crystal	symmetry	case	functional	remark	result
grain-boundary diffusion of Si along the (11-21)[1-100] symmetric tilt boundary of hcp Ru	-	-	DFT (r2SCAN)	this method missed its lab check	segregation energy referenced to the solute's lowest-energy site in bulk Ru (negative values favor segregation) -0.75 eV
Ge(111), with one H on each top Ge atom, after replacing 7.2 H per nm² by Br	-	removal of one surface atom as GeBr(g), 1.25 nm² cell	RPBE//r2SCAN+rVV10	not checked against measurements; an upper bound	minimum removal energy over the sites sampled, any ligands coming from the surface 2.56 eV
hydroxylated hexagonal La2O3(0001), with 10.0 OH per nm²	-	reaction OH* + phenol → OPh* + H2O (surface group's replacement), 1.20 nm² cell	RPBE//r2SCAN+rVV10	not checked against measurements; a barrierless path may exist; a higher saddle may lie on the way; the product isn't quite the equation's; the saddle covers only a later part of the step; the saddle covers only part of the step	E_rev‡, largest minimum-to-saddle rise 0.10 eV
the reaction AlCpI2* → AlI2* + (Cp)* on Al/Cu-terminated η2-CuAl(001) (axes b < c < a)	-	-	optB88-vdW//rev-vdW-DF2	the same calculation in rev-vdW-DF2 missed its lab check	saddle-point energy with respect to the gaseous reactant -1.79 eV
GaP	-	Ga vacancy, net spin 2 μB at charge -1 and 1 μB at charge -2	DFT (r2SCAN)	-	mass-weighted displacement ΔQ between charge states -1 and -2 2.19 amu^½ Å; largest atom displacement on changing charge state, -1/-2 0.12 angstrom
single Sc impurity on a lattice site in the uppermost plane of the stepped (211) surface of Ir	-	-	rev-vdW-DF2	this method missed its lab check on pure metals; run without spin, though it may be magnetic	reaction energy ΔE for host + Sc(s) → Sc-substituted host + Ir(s) -3.24 eV; impurity segregation energy, E(this site) − E(same site type 4.6 Å deep) -1.25 eV
MgZnSe2	P-4m2	Fe on Zn's site, an ordered alloy, with the pure elements as reservoirs	r2SCAN+rVV10 with HSE06 band edges	not checked against measurements	defect formation enthalpy with the Fermi energy at midgap 1.21 eV; equilibrium charge state for a mid-gap Fermi level 0.00 e
tetragonal perovskite BaTiO3	-	Er atom occupying a Ti lattice site, with the pure elements as reservoirs	hybrid DFT (HSE06)	the perfect host is probably unstable at 0 K; a hybrid suits this metal reservoir poorly; the guest's 4f shell is frozen; not checked against measurements	defect formation enthalpy with the Fermi energy at midgap 0.94 eV; equilibrium charge state for a mid-gap Fermi level -1 e; formation energy (charge -1, Fermi level at VBM) 2.61 eV
(10-10) face of AlN with one F adsorbed on each topmost Al site and one H on each topmost N site	-	etch step *Al + *NH2 + HBr(g) → *Al-Br + NH3(g) (HBr turning NH2 into NH3; once the site has reacted with 1 HBr), 0.93 nm² cell	r2SCAN+rVV10	the reference surface relaxed to a lower form; the saddle covers only a later part of the step	zero-point energy term ΔZPE in the reaction barrier from the adsorbed state 0.05 eV; transition-state ZPVE relative to that of the separated reactants 0.08 eV
Al2O3 on InGaZnO4 (both amorphous)	-	Zn atom (bonded to 4 O at 1.94 to 2.05 Å; 2.9 Å from the defect's centre; 0.3 Å into the amorphous InGaZnO4 from the interface) at C on O's site with added H (charge +7; 2.8 Å into the amorphous InGaZnO4 from the interface) in a stack	PBEsol ΔSCF on HSE06 geometries	atoms' shifts narrowly missed their lab check; one small model of the interface; includes a wider rearrangement of the stack; an unsure alignment; atoms move off their sites	zinc 2p binding energy minus its average over the interior of the amorphous InGaZnO4 lacking the defect 1.86 eV; Zn 2p core-level shift in the initial-state approximation, relative to the average for atoms inside the amorphous InGaZnO4 in the absence of the defect 1.67 eV; Zn 2p final-state shift, referenced to the mean peak position in the interior of the pristine amorphous InGaZnO4 0.19 eV
baddeleyite-type HfO2	-	complex formed by a Lu atom occupying a Hf lattice site and a Sn atom occupying a Hf lattice site, charge +1, spin 1, about C1 symmetry, nucleus: O with 3 Hf at 2.14 to 2.21 Å and 1 O at 2.26 Å, 4.52 Å from the atom with the most spin	r2SCAN on HSE06 geometries	in a test radical the isotropic part was over 25% off the all-electron value	Fermi contact hyperfine coupling a_iso of ¹⁷O -40.7 MHz; A_dip(¹⁷O) (A∥ = A_iso + 2A_dip) -42.9 MHz
lone Pb ad-atom on Ta(110)	-	-	r2SCAN+rVV10	-	dTS(ad–Ta), shortest, lowest-barrier hop 2.93 angstrom; height above the topmost atom of the clean surface at the saddle point of the lowest-barrier hop 2.55 angstrom; Bader charge in the transition state (TS) of the easiest hop -0.03 e; abs(μ_spin) on the adatom (Hirshfeld, easiest-hop saddle) 0.00 Bohr magnetons